formula; case; theory; remark; C_Q(¹⁷O) [MHz]; quadrupolar asymmetry parameter ηQ
InGaZnO4 in the amorphous phase; "O atom (bonded to 2 In and 1 Ga; 3.69 Å from the defect) at an O vacancy holding one H (charge +1; as H on metal; the missing O was bonded to 3 In and 1 Ga; nearest metals In at 1.9 Å, In at 2.1 Å, Ga at 2.4 Å, In at 2.4 Å and Ga at 3.3 Å)"; r²SCAN; "such values missed their lab check; a learned potential made the glass; includes a lasting rearrangement of the glass"; 4.43; 0.07